When Ag3NbTeS3 (R3m) is calculated with DFT (PBEsol), the mean high-frequency relative permittivity is 6.049 and the long-wavelength refractive index n∞ averaged over polarisation directions is 2.459.